At the GGA-PBEsol level, Sr$_{4}$CaO$_{5}$ [I4/m] shows an elastic stiffness constant C$_{33}$ of 190.5 GPa, an elastic stiffness constant C$_{44}$ of 57.36 GPa, a ν$_{VRH}$ of 0.235, a polycrystalline longitudinal sound velocity of 6.128 km/s, a polycrystalline transverse sound velocity of 3.608 km/s and a Debye temperature (elastic) of 469.9 K. At the r2SCAN+D3(BJ) level, YAlCl6 [C2] (+1% biaxial strain in the (001) plane) shows a ΔE vs. the undeformed cell of 0.717 meV/atom and an average in-plane normal stress (+ tensile, − compressive) of 0.628 GPa.